Relaxed structures from a DFT study of the aqueous cleavage of the Sc-O bond of Sc(OH)F(H2O)-OSc(OH)2(H2O) (a cluster model of Sc2O3) by H3PO4; 3 further explicit waters

They can include metastable forms and fragments. Learned potentials proposed many of the starting structures.

An intermediate (1 F, 16 H, 13 O, 1 P and 2 Sc atoms, singlet), relaxed in B3LYP-D4 in a continuum of water:
33
pbc="F F F"
O 1.402 0.266 2.019
Sc 1.45 -1.722 1.23
O 2.681 -2.979 1.974
O 2.7 -0.972 -0.361
O 0.03 -1.979 -0.234
Sc -1.5 -0.537 -0.528
O -3.287 0.611 -1.028
O -0.262 -2.084 2.551
F -2.246 -1.005 1.252
O 1.777 1.307 -1.134
P 0.258 1.515 -1.132
O -0.132 2.943 -1.467
O -0.459 0.469 -2.055
O -0.364 1.062 0.26
O 3.259 1.944 1.035
O -2.774 3.11 -1.66
O -2.396 -2.032 -1.884
H 2.189 0.845 1.822
H 2.992 -3.873 1.776
H 2.353 -0.082 -0.727
H 3.647 -0.856 -0.186
H -3.149 1.586 -1.252
H -1.103 -1.686 2.194
H -0.203 -1.835 3.486
H -4.07 0.557 -0.458
H -1.772 3.115 -1.583
H 0.391 -2.304 -1.073
H -3.087 3.735 -0.988
H 2.734 1.862 0.194
H 0.671 0.685 1.461
H -1.87 -2.77 -2.232
H -2.992 -1.755 -2.599
H 3.134 2.859 1.328

An intermediate (1 F, 16 H, 13 O, 1 P and 2 Sc atoms, singlet), relaxed in B3LYP-D4 in a continuum of water:
33
pbc="F F F"
O 1.305 1.175 1.51
Sc 1.549 -1.032 1.498
O 2.155 -2.837 1.867
O 2.86 -0.505 -0.139
O 0.086 -1.471 0.081
Sc -1.408 -0.165 -0.582
O -2.513 -1.977 -1.21
O -0.166 -0.884 2.886
F -2.032 0.048 1.292
O 1.904 1.115 -1.874
P 0.406 1.394 -1.977
O 0.082 2.585 -2.863
O -0.4 0.115 -2.407
O -0.219 1.583 -0.525
O 2.949 -0.396 3.12
O -2.554 2.866 -2.976
O -3.171 0.852 -1.401
H 0.718 1.443 0.729
H 2.838 -3.177 2.459
H 3.282 -1.231 -0.623
H 2.469 0.137 -0.848
H -3.451 -1.953 -1.455
H -0.453 -1.708 3.312
H -0.958 -0.532 2.396
H -2.353 -2.839 -0.794
H -1.55 2.797 -2.988
H 0.465 -1.952 -0.671
H -2.834 2.711 -3.891
H 3.309 0.504 3.16
H 0.92 1.58 2.301
H -3.894 1.111 -0.81
H -2.991 1.634 -2.012
H 3.65 -0.989 3.434

An intermediate (1 F, 16 H, 13 O, 1 P and 2 Sc atoms, singlet), relaxed in B3LYP-D4 in a continuum of water:
33
pbc="F F F"
O 1.531 0.922 0.64
Sc 1.343 -1.296 1.034
O 1.555 -3.18 1.395
O 2.216 -1.377 -0.968
O -0.585 -1.226 0.299
Sc -1.961 0.359 0.167
O -0.96 1.25 1.723
O -3.402 2.062 -0.09
F -3.44 -0.485 1.125
O 1.406 0.829 -2.069
P -0.051 0.978 -2.506
O -0.106 2.181 -3.596
O -0.639 -0.219 -3.222
O -0.93 1.418 -1.32
O -2.738 -0.69 -1.681
O 3.323 -0.903 1.98
O 0.416 -0.587 2.896
H -1.319 2.022 2.18
H 2.243 -3.815 1.627
H 2.086 -2.182 -1.492
H 1.921 -0.594 -1.535
H 3.987 -1.608 2.049
H -4.073 2.259 0.583
H -3.083 2.917 -0.419
H 0.696 1.317 0.997
H 3.807 -0.084 1.791
H -2.999 -1.621 -1.615
H 0.317 2.999 -3.288
H -0.862 -2.012 -0.194
H 1.504 1.075 -0.34
H 0.997 -0.258 3.599
H -0.189 0.186 2.622
H -2.012 -0.638 -2.373

An intermediate (1 F, 16 H, 13 O, 1 P and 2 Sc atoms, singlet), relaxed in B3LYP-D4 in a continuum of water:
33
pbc="F F F"
O 1.54 0.949 0.668
Sc 1.378 -1.274 1.043
O 1.61 -3.157 1.389
O 2.245 -1.326 -0.963
O -0.551 -1.217 0.308
Sc -1.944 0.353 0.204
O -0.947 1.249 1.759
O -3.412 2.041 -0.008
F -3.393 -0.526 1.175
O 1.403 0.878 -2.044
P -0.057 1.02 -2.471
O -0.129 2.235 -3.548
O -0.641 -0.173 -3.198
O -0.932 1.441 -1.275
O -2.725 -0.686 -1.649
O 3.354 -0.868 1.989
O 0.445 -0.59 2.912
H -1.312 2.014 2.225
H 2.3 -3.789 1.624
H 2.127 -2.128 -1.493
H 1.936 -0.543 -1.523
H 4.023 -1.566 2.06
H -3.346 2.635 -0.772
H -4.36 1.897 0.144
H 1.507 1.111 -0.311
H 3.831 -0.042 1.808
H -2.97 -1.621 -1.588
H 0.29 3.053 -3.233
H -0.824 -2.005 -0.184
H 0.702 1.333 1.032
H 1.023 -0.264 3.618
H -0.165 0.181 2.646
H -2.004 -0.616 -2.344

An intermediate (1 F, 16 H, 13 O, 1 P and 2 Sc atoms, singlet), relaxed in B3LYP-D4 in a continuum of water:
33
pbc="F F F"
O 2.194 -1.178 1.264
Sc 1.761 0.056 -0.587
O -2.724 1.692 1.57
O 1.034 1.585 -1.7
O -0.143 0.614 0.723
Sc -2.232 0.465 -0.213
O -1.625 -0.663 -1.952
O 3.456 -0.352 -1.466
F -4.03 0.739 -0.803
O -2.038 -3.207 2.445
P -1.309 -2.241 1.563
O -0.254 -1.369 2.276
O -0.545 -3.097 0.439
O -2.264 -1.281 0.79
O 2.676 1.61 0.791
O -1.372 2.191 -1.214
O 0.668 -1.541 -1.312
H 1.344 -1.406 1.736
H -2.181 1.596 2.369
H -0.384 2.023 -1.487
H 1.541 2.052 -2.377
H -0.689 -1.062 -1.794
H 4.276 0.16 -1.443
H -3.645 1.736 1.874
H -0.05 -2.522 -0.23
H -1.836 2.532 -1.993
H -1.578 -0.168 -2.785
H 2.635 -2.021 1.079
H 3.375 1.333 1.405
H 0.029 1.477 1.132
H 1.096 -2.104 -1.973
H 2.986 2.438 0.39
H -0.174 -0.088 1.482

The products' complex (1 F, 16 H, 13 O, 1 P and 2 Sc atoms, singlet), relaxed in B3LYP-D4 in a continuum of water:
33
pbc="F F F"
O -3.14 1.176 -2.218
Sc 2.509 -0.089 -0.046
O 1.302 -1.551 -0.762
O 2.109 1.295 -1.487
O 2.62 -1.047 1.97
Sc -1.8 0.96 -0.459
O -0.238 2.168 -1.269
O 4.386 -0.439 -0.412
F -2.62 2.525 0.294
O -2.247 -1.283 2.474
P -0.822 -1.063 2.013
O 0.238 -0.993 3.093
O -0.483 -2.279 1.021
O -0.742 0.23 1.119
O -3.366 -0.409 0.258
O 1.612 1.46 1.273
O -0.919 -0.578 -1.776
H -2.858 0.868 -3.094
H 1.672 -2.3 -1.253
H 2.307 1.072 -2.408
H 1.95 1.51 2.181
H -0.181 3.096 -0.999
H 4.958 -1.001 0.129
H -0.051 -0.981 -1.45
H 0.744 1.819 -1.39
H 0.666 1.154 1.35
H 0.253 -2.068 0.363
H -3.633 2 -2.362
H -4.296 -0.136 0.268
H 2.955 -1.956 1.996
H -1.483 -1.319 -2.043
H -3.139 -0.787 1.163
H 1.736 -1.055 2.462

The reactants' complex (1 F, 16 H, 13 O, 1 P and 2 Sc atoms, singlet), relaxed in B3LYP-D4 in a continuum of water:
33
pbc="F F F"
O 1.633 0.893 -2.286
Sc -0.03 1.833 -1.286
O 0.01 3.586 -2.076
O -1.312 0.492 -2.337
O 1.014 1.522 0.445
Sc 1.946 -0.268 1.04
O 0.716 -1.544 -0.272
O -1.725 2.14 0.015
F 3.127 0.466 2.381
O -3.071 -0.696 -0.948
P -2.63 -1.195 0.426
O -1.648 -2.352 0.39
O -3.941 -1.826 1.158
O -2.13 -0.032 1.306
O 2.521 -2.272 1.854
O 3.161 -0.225 -0.591
O 0.211 -0.4 2.419
H 2.319 0.415 -1.672
H 0.084 4.447 -1.641
H -2.035 -0.01 -1.789
H -0.936 -0.138 -2.971
H -0.208 -1.874 -0.009
H -1.949 1.301 0.558
H -2.554 2.46 -0.373
H 0.663 -1.285 -1.205
H 1.518 0.354 -3.083
H -4.674 -1.194 1.234
H 4.005 0.243 -0.52
H 0.707 2.058 1.193
H 2.405 -3.06 1.299
H 0.153 -1.173 3.001
H -0.708 -0.275 2.015
H 3.36 -2.392 2.327
